Relaxed structures from a DFT study of Cl on Te's site at the Zn core of the 30° Shockley partial in ZnTe (F-43m)

They can include metastable forms and reference structures, such as a clean host or a free molecule. Learned potentials proposed many of the starting structures, and made any amorphous part.

The defect in the perfect supercell (ClTe287Zn288, charge +1), relaxed in r2SCAN:
576
Lattice="22.469 -21.184 0 22.469 21.184 0 0 0 17.2967" pbc="T T T"
Te 22.468 -18.537 0
Zn 24.967 -17.654 -0.001
Te 17.478 -15.005 -0.001
Te 24.966 -15.006 0
Zn 19.976 -14.121 0
Zn 27.463 -14.125 0
Te 12.484 -11.475 0
Te 19.974 -11.475 -0.001
Te 27.463 -11.476 -0.001
Zn 14.981 -10.591 0
Zn 22.47 -10.592 0
Zn 29.957 -10.599 0.002
Te 14.981 -7.944 0
Te 22.47 -7.944 0
Te 29.956 -7.946 0
Zn 9.988 -7.062 0
Zn 17.477 -7.061 0
Zn 24.964 -7.061 0
Zn 32.444 -7.078 0.021
Te 9.986 -4.415 0
Te 17.477 -4.413 0
Te 24.968 -4.413 0
Te 39.912 -4.424 0.002
Zn 4.994 -3.531 0
Zn 12.483 -3.532 0
Zn 19.973 -3.529 0
Zn 27.459 -3.527 0.003
Te 4.992 -0.884 0
Te 12.482 -0.883 0
Te 19.972 -0.881 0
Te 27.459 -0.881 0.001
Te 42.435 -0.883 0
Zn 0.003 0.001 -0.001
Zn 7.491 -0.001 0
Zn 14.979 -0.001 0
Zn 22.467 0.001 0.001
Zn 29.947 0.008 0.005
Zn 37.462 0.017 0.02
Te 7.49 2.648 0
Te 14.979 2.649 0
Te 22.468 2.649 0
Te 29.957 2.651 0.001
Te 37.45 2.652 0
Zn 9.986 3.528 -0.001
Zn 17.474 3.531 0
Zn 24.963 3.532 0.001
Zn 32.451 3.533 0.003
Zn 39.951 3.535 0.002
Te 9.986 6.18 0
Te 17.474 6.183 -0.001
Te 24.965 6.179 0.001
Te 32.456 6.177 0
Zn 12.482 7.057 -0.001
Zn 19.974 7.057 0
Zn 27.462 7.062 0.001
Zn 34.952 7.063 0
Te 12.481 9.715 0
Te 19.974 9.708 0.001
Te 27.463 9.709 0.001
Zn 22.474 10.589 0
Zn 29.961 10.59 0
Te 22.472 13.238 0.001
Te 29.96 13.238 0
Te 14.981 13.273 0.005
Zn 24.971 14.122 0
Te 24.962 16.77 -0.001
Zn 34.905 -3.495 0.085
Te 36.217 -4.425 2.146
Zn 21.227 -17.649 2.163
Te 21.223 -15.003 2.162
Te 28.709 -15.008 2.162
Zn 16.23 -14.12 2.162
Zn 23.72 -14.121 2.162
Te 16.229 -11.475 2.162
Te 23.719 -11.474 2.162
Te 31.204 -11.479 2.163
Zn 11.236 -10.592 2.162
Zn 18.726 -10.59 2.162
Zn 26.214 -10.593 2.162
Te 33.697 -7.953 2.171
Te 11.235 -7.945 2.162
Te 18.726 -7.943 2.162
Te 26.215 -7.944 2.161
Zn 13.732 -7.061 2.162
Zn 21.221 -7.06 2.162
Zn 28.707 -7.062 2.166
Zn 36.183 -7.077 2.18
Te 6.239 -4.415 2.162
Te 13.732 -4.414 2.162
Te 21.223 -4.412 2.163
Te 28.725 -4.414 2.155
Zn 8.738 -3.533 2.162
Zn 16.228 -3.531 2.163
Zn 23.718 -3.529 2.163
Zn 31.217 -3.527 2.163
Zn 38.707 -3.51 2.179
Te 1.245 -0.883 2.161
Te 8.737 -0.884 2.162
Te 16.227 -0.882 2.162
Te 23.717 -0.882 2.163
Te 31.211 -0.885 2.157
Te 38.703 -0.874 2.17
Zn 3.746 -0.001 2.161
Zn 11.234 -0.002 2.162
Zn 18.723 0.001 2.163
Zn 26.209 0.003 2.164
Zn 33.703 -0.01 2.163
Zn 41.205 0.011 2.168
Te 3.744 2.646 2.161
Te 11.234 2.648 2.161
Te 26.213 2.649 2.163
Te 33.709 2.635 2.156
Te 18.723 2.651 2.162
Te 41.197 2.653 2.163
Zn 6.242 3.527 2.162
Zn 13.73 3.529 2.161
Zn 21.219 3.53 2.163
Zn 28.707 3.533 2.164
Zn 36.201 3.535 2.166
Te 13.729 6.181 2.161
Te 21.22 6.179 2.163
Te 28.71 6.179 2.163
Te 36.202 6.178 2.161
Zn 8.736 7.054 2.163
Zn 16.223 7.066 2.158
Zn 23.717 7.06 2.163
Zn 31.207 7.06 2.164
Te 16.222 9.723 2.155
Te 23.718 9.709 2.163
Te 31.208 9.707 2.163
Zn 11.228 10.577 2.167
Zn 18.725 10.587 2.16
Zn 26.216 10.591 2.163
Te 18.725 13.24 2.164
Te 26.214 13.239 2.163
Zn 21.226 14.123 2.161
Zn 28.713 14.121 2.163
Te 21.205 16.771 2.154
Zn 23.711 17.654 2.158
Te 22.471 -18.534 4.324
Zn 24.969 -17.653 4.324
Te 17.478 -15.002 4.324
Te 24.966 -15.005 4.324
Zn 19.976 -14.119 4.324
Zn 27.462 -14.126 4.324
Te 12.484 -11.476 4.324
Te 19.974 -11.472 4.324
Te 27.461 -11.477 4.324
Zn 14.981 -10.591 4.324
Zn 22.47 -10.59 4.324
Zn 29.955 -10.598 4.326
Te 14.981 -7.944 4.324
Te 22.471 -7.942 4.324
Te 29.955 -7.948 4.325
Zn 9.987 -7.063 4.324
Zn 17.477 -7.06 4.324
Zn 24.965 -7.06 4.324
Zn 32.444 -7.066 4.333
Te 9.985 -4.415 4.324
Te 17.478 -4.412 4.325
Te 24.975 -4.412 4.322
Te 32.459 -4.417 4.322
Te 39.945 -4.412 4.327
Zn 4.99 -3.532 4.322
Zn 12.482 -3.532 4.324
Zn 19.974 -3.529 4.325
Zn 27.47 -3.529 4.322
Zn 34.945 -3.525 4.323
Te 4.991 -0.885 4.323
Te 12.482 -0.884 4.324
Te 19.972 -0.88 4.325
Te 27.466 -0.883 4.323
Te 34.957 -0.884 4.322
Te 42.445 -0.88 4.326
Zn 0.006 0.004 4.325
Zn 7.49 -0.004 4.324
Zn 14.978 -0.001 4.324
Zn 22.468 0.001 4.326
Zn 29.958 0.001 4.325
Zn 37.45 0.012 4.332
Te 7.489 2.645 4.324
Te 14.977 2.649 4.323
Te 22.468 2.649 4.325
Te 29.961 2.645 4.323
Te 37.451 2.653 4.325
Zn 9.985 3.525 4.324
Zn 17.473 3.533 4.322
Zn 24.964 3.532 4.326
Zn 32.458 3.524 4.322
Zn 39.95 3.538 4.326
Te 9.985 6.175 4.324
Te 17.471 6.185 4.321
Te 24.965 6.179 4.325
Te 32.459 6.171 4.322
Zn 12.48 7.053 4.325
Zn 19.97 7.06 4.323
Zn 27.462 7.061 4.326
Zn 34.953 7.063 4.324
Te 12.481 9.705 4.326
Te 19.97 9.711 4.324
Te 27.462 9.708 4.325
Zn 14.975 10.586 4.325
Zn 22.469 10.592 4.323
Zn 29.96 10.589 4.325
Te 14.978 13.24 4.327
Te 22.467 13.241 4.324
Te 29.959 13.237 4.325
Zn 17.476 14.122 4.325
Zn 24.967 14.123 4.323
Te 24.958 16.771 4.321
Zn 19.977 17.659 4.325
Zn 21.226 -17.649 6.486
Te 21.222 -15.003 6.486
Te 28.709 -15.008 6.486
Zn 16.23 -14.118 6.486
Zn 23.719 -14.121 6.486
Te 16.23 -11.472 6.486
Te 23.718 -11.474 6.486
Te 31.205 -11.479 6.486
Zn 11.236 -10.593 6.486
Zn 18.727 -10.589 6.486
Zn 26.212 -10.593 6.486
Te 11.236 -7.946 6.486
Te 18.727 -7.942 6.486
Te 26.213 -7.945 6.486
Te 33.701 -7.949 6.486
Zn 13.732 -7.062 6.486
Zn 21.223 -7.059 6.486
Zn 28.705 -7.063 6.486
Zn 36.192 -7.062 6.486
Te 6.236 -4.415 6.486
Te 13.732 -4.414 6.486
Te 21.228 -4.411 6.486
Te 28.716 -4.415 6.486
Te 36.2 -4.412 6.487
Zn 8.735 -3.534 6.486
Zn 16.228 -3.53 6.486
Zn 23.724 -3.529 6.486
Zn 31.206 -3.528 6.487
Zn 38.695 -3.522 6.486
Te 1.249 -0.882 6.486
Te 8.736 -0.885 6.486
Te 16.227 -0.881 6.486
Te 23.721 -0.882 6.486
Te 31.21 -0.884 6.487
Te 38.701 -0.879 6.486
Zn 3.748 0 6.486
Zn 11.233 -0.004 6.486
Zn 18.722 0.003 6.486
Zn 26.215 0 6.486
Zn 33.701 0.001 6.487
Zn 41.199 0.009 6.486
Te 3.745 2.647 6.486
Te 11.233 2.645 6.486
Te 26.216 2.647 6.486
Te 33.708 2.644 6.486
Te 18.72 2.654 6.486
Te 41.196 2.652 6.486
Zn 6.243 3.527 6.486
Zn 13.729 3.526 6.486
Zn 21.218 3.532 6.486
Zn 28.711 3.529 6.486
Zn 36.201 3.538 6.486
Te 13.729 6.176 6.486
Te 21.218 6.181 6.486
Te 28.712 6.175 6.486
Te 36.202 6.181 6.486
Zn 8.736 7.055 6.486
Zn 16.225 7.058 6.486
Zn 23.715 7.062 6.486
Zn 31.21 7.054 6.486
Te 16.225 9.71 6.486
Te 23.715 9.711 6.486
Te 31.21 9.702 6.486
Zn 11.229 10.584 6.486
Zn 18.723 10.59 6.486
Zn 26.213 10.592 6.486
Te 18.722 13.241 6.486
Te 26.212 13.24 6.486
Zn 21.222 14.124 6.486
Zn 28.711 14.121 6.486
Te 21.219 16.772 6.486
Zn 23.719 17.655 6.486
Te 22.471 -18.534 8.648
Zn 24.969 -17.653 8.648
Te 17.478 -15.002 8.648
Te 24.966 -15.005 8.648
Zn 19.976 -14.119 8.648
Zn 27.462 -14.126 8.648
Te 12.485 -11.476 8.649
Te 19.974 -11.472 8.648
Te 27.461 -11.477 8.648
Zn 14.981 -10.591 8.648
Zn 22.471 -10.59 8.649
Zn 29.954 -10.598 8.646
Te 14.981 -7.944 8.648
Te 22.471 -7.942 8.649
Te 29.955 -7.948 8.647
Zn 9.987 -7.063 8.648
Zn 17.477 -7.06 8.648
Zn 24.965 -7.06 8.648
Zn 32.445 -7.066 8.64
Te 9.985 -4.415 8.648
Te 17.478 -4.412 8.648
Te 39.945 -4.412 8.645
Zn 4.99 -3.532 8.65
Zn 12.482 -3.532 8.648
Zn 19.974 -3.529 8.647
Te 4.991 -0.885 8.649
Te 12.482 -0.884 8.648
Te 19.972 -0.88 8.647
Te 27.466 -0.883 8.65
Te 42.445 -0.88 8.646
Zn 0.006 0.004 8.647
Zn 7.489 -0.003 8.649
Zn 14.978 -0.001 8.649
Zn 22.468 0.001 8.647
Zn 29.958 0.001 8.648
Zn 37.45 0.012 8.64
Te 7.489 2.645 8.649
Te 14.977 2.649 8.649
Te 22.468 2.649 8.647
Te 29.962 2.645 8.65
Te 37.452 2.653 8.647
Zn 9.985 3.525 8.648
Zn 17.473 3.533 8.65
Zn 24.964 3.531 8.646
Zn 39.95 3.538 8.647
Te 9.985 6.175 8.648
Te 24.965 6.179 8.647
Zn 12.48 7.053 8.647
Zn 19.97 7.06 8.649
Zn 27.462 7.061 8.647
Zn 34.953 7.063 8.648
Te 12.481 9.705 8.646
Te 19.97 9.711 8.648
Te 27.462 9.708 8.647
Zn 14.975 10.586 8.647
Zn 22.469 10.592 8.649
Zn 29.96 10.589 8.647
Te 14.978 13.24 8.645
Te 22.466 13.241 8.649
Te 29.959 13.237 8.647
Zn 17.476 14.123 8.647
Zn 24.967 14.123 8.649
Zn 19.977 17.659 8.647
Te 24.975 -4.412 8.65
Te 32.459 -4.418 8.651
Zn 27.47 -3.529 8.651
Zn 34.946 -3.526 8.651
Te 34.958 -0.884 8.651
Zn 32.458 3.524 8.651
Te 17.471 6.185 8.651
Te 32.459 6.17 8.65
Te 24.958 16.771 8.651
Zn 21.227 -17.649 10.809
Te 21.223 -15.003 10.81
Te 28.709 -15.008 10.81
Zn 16.23 -14.12 10.81
Zn 23.72 -14.121 10.81
Te 16.229 -11.475 10.811
Te 23.719 -11.474 10.811
Te 31.204 -11.479 10.809
Zn 11.236 -10.592 10.81
Zn 18.726 -10.59 10.81
Zn 26.214 -10.593 10.81
Te 33.697 -7.953 10.802
Te 11.235 -7.945 10.81
Te 18.726 -7.943 10.81
Te 26.215 -7.943 10.811
Zn 13.732 -7.061 10.81
Zn 21.221 -7.06 10.81
Zn 28.707 -7.062 10.807
Zn 36.184 -7.076 10.792
Te 6.239 -4.415 10.81
Te 13.732 -4.414 10.81
Te 21.223 -4.412 10.81
Te 28.726 -4.413 10.817
Te 36.217 -4.425 10.828
Zn 8.738 -3.533 10.81
Zn 16.228 -3.531 10.81
Zn 23.718 -3.529 10.809
Zn 31.218 -3.527 10.811
Zn 38.706 -3.51 10.793
Te 1.245 -0.883 10.811
Te 8.737 -0.884 10.811
Te 16.227 -0.882 10.81
Te 23.717 -0.882 10.809
Te 31.211 -0.885 10.816
Te 38.703 -0.874 10.802
Zn 3.746 -0.001 10.811
Zn 11.234 -0.002 10.811
Zn 18.723 0.001 10.81
Zn 26.209 0.003 10.808
Zn 33.704 -0.011 10.811
Zn 41.205 0.011 10.805
Te 3.744 2.646 10.811
Te 11.234 2.648 10.811
Te 26.213 2.649 10.809
Te 33.71 2.635 10.817
Te 18.723 2.651 10.81
Te 41.197 2.653 10.809
Zn 6.241 3.527 10.81
Zn 13.73 3.529 10.811
Zn 21.219 3.53 10.809
Zn 28.706 3.534 10.808
Zn 36.2 3.535 10.807
Te 13.729 6.181 10.811
Te 21.22 6.179 10.809
Te 28.71 6.179 10.809
Te 36.202 6.178 10.811
Zn 8.736 7.054 10.809
Zn 16.223 7.066 10.814
Zn 23.717 7.06 10.809
Zn 31.207 7.06 10.809
Te 16.222 9.723 10.817
Te 23.718 9.709 10.809
Te 31.208 9.707 10.809
Zn 11.228 10.577 10.805
Zn 18.725 10.587 10.811
Zn 26.216 10.591 10.809
Te 18.724 13.24 10.808
Te 26.214 13.239 10.809
Zn 21.226 14.123 10.812
Zn 28.713 14.121 10.81
Te 21.206 16.771 10.818
Zn 23.712 17.654 10.815
Zn 34.911 -3.501 12.899
Te 22.468 -18.537 12.972
Zn 24.967 -17.654 12.973
Te 17.477 -15.005 12.973
Te 24.966 -15.006 12.973
Zn 19.975 -14.121 12.972
Zn 27.463 -14.126 12.972
Te 12.484 -11.475 12.972
Te 19.974 -11.475 12.973
Te 27.463 -11.476 12.973
Zn 14.981 -10.591 12.972
Zn 22.47 -10.592 12.973
Zn 29.957 -10.599 12.97
Te 14.98 -7.944 12.972
Te 22.47 -7.944 12.973
Te 29.956 -7.946 12.972
Zn 9.988 -7.062 12.972
Zn 17.477 -7.061 12.972
Zn 24.964 -7.061 12.972
Zn 32.444 -7.078 12.951
Te 9.986 -4.414 12.972
Te 17.477 -4.413 12.972
Te 24.968 -4.413 12.972
Te 32.469 -4.426 13
Te 39.913 -4.425 12.969
Zn 4.994 -3.531 12.972
Zn 12.483 -3.532 12.972
Zn 19.973 -3.53 12.972
Zn 27.459 -3.527 12.969
Te 4.992 -0.884 12.973
Te 12.482 -0.883 12.972
Te 19.972 -0.881 12.972
Te 27.459 -0.881 12.972
Te 34.969 -0.89 12.999
Te 42.436 -0.884 12.972
Zn 0.003 0.001 12.973
Zn 7.491 -0.001 12.973
Zn 14.979 -0.001 12.972
Zn 22.467 0.001 12.972
Zn 29.947 0.009 12.967
Zn 37.461 0.017 12.953
Te 7.49 2.648 12.972
Te 14.979 2.649 12.973
Te 22.468 2.649 12.972
Te 29.957 2.651 12.972
Te 37.45 2.652 12.972
Zn 9.986 3.528 12.973
Zn 17.474 3.531 12.972
Zn 24.963 3.532 12.972
Zn 32.451 3.533 12.97
Zn 39.951 3.535 12.971
Te 9.986 6.18 12.972
Te 17.474 6.183 12.973
Te 24.965 6.179 12.972
Te 32.456 6.177 12.972
Zn 12.482 7.057 12.973
Zn 19.974 7.057 12.972
Zn 27.462 7.062 12.972
Zn 34.952 7.063 12.972
Te 12.481 9.715 12.972
Te 19.974 9.708 12.971
Te 27.463 9.709 12.972
Zn 14.973 10.595 12.981
Zn 22.473 10.589 12.972
Zn 29.961 10.591 12.972
Te 22.472 13.238 12.971
Te 29.96 13.238 12.972
Te 14.981 13.273 12.967
Zn 17.499 14.108 12.975
Zn 24.971 14.122 12.972
Te 24.962 16.77 12.973
Zn 19.966 17.658 12.982
Zn 21.219 -17.658 15.134
Te 21.219 -15.011 15.134
Te 28.715 -15.002 15.134
Zn 16.23 -14.12 15.134
Zn 23.717 -14.126 15.134
Te 16.229 -11.475 15.134
Te 23.717 -11.477 15.134
Te 31.215 -11.464 15.134
Zn 11.235 -10.592 15.134
Zn 18.725 -10.591 15.134
Zn 26.212 -10.595 15.134
Te 11.236 -7.945 15.134
Te 18.725 -7.944 15.134
Te 26.214 -7.945 15.134
Te 33.697 -7.913 15.134
Zn 36.199 -7.166 15.134
Zn 13.732 -7.061 15.134
Zn 21.221 -7.06 15.134
Zn 28.706 -7.063 15.134
Te 6.24 -4.415 15.134
Te 13.732 -4.414 15.134
Te 21.222 -4.412 15.134
Te 28.709 -4.414 15.134
Cl 36.202 -4.404 15.13
Zn 8.738 -3.532 15.134
Zn 16.228 -3.531 15.135
Zn 23.717 -3.529 15.134
Zn 31.185 -3.512 15.134
Zn 38.773 -3.5 15.133
Te 1.247 -0.883 15.134
Te 8.738 -0.884 15.134
Te 16.227 -0.882 15.134
Te 23.716 -0.882 15.134
Te 31.197 -0.875 15.135
Te 38.665 -0.889 15.134
Zn 3.748 0.001 15.134
Zn 11.235 -0.002 15.134
Zn 18.723 0.001 15.134
Zn 26.208 0.004 15.134
Zn 33.679 0.015 15.134
Zn 41.193 -0.009 15.134
Te 3.746 2.649 15.134
Te 11.234 2.648 15.134
Te 26.212 2.65 15.134
Te 41.186 2.636 15.134
Te 18.723 2.65 15.134
Te 33.704 2.65 15.134
Zn 6.245 3.532 15.134
Zn 13.73 3.528 15.134
Zn 21.22 3.529 15.134
Zn 28.706 3.534 15.135
Zn 36.201 3.536 15.135
Te 13.73 6.18 15.134
Te 21.221 6.178 15.134
Te 28.71 6.179 15.134
Te 36.201 6.179 15.135
Zn 8.742 7.064 15.134
Zn 16.226 7.059 15.134
Zn 23.718 7.06 15.134
Zn 31.207 7.061 15.134
Te 16.227 9.717 15.134
Te 23.719 9.708 15.134
Te 31.208 9.707 15.134
Zn 11.243 10.593 15.134
Zn 18.731 10.58 15.134
Zn 26.217 10.591 15.134
Te 18.734 13.233 15.134
Te 26.215 13.239 15.134
Zn 21.236 14.12 15.134
Zn 28.714 14.121 15.134
Te 21.214 16.768 15.134
Zn 23.719 17.655 15.134
Te 32.467 -4.426 17.27
Te 34.968 -0.887 17.27
Zn 14.973 10.595 17.288
Zn 17.499 14.108 17.293
Zn 19.966 17.659 17.287
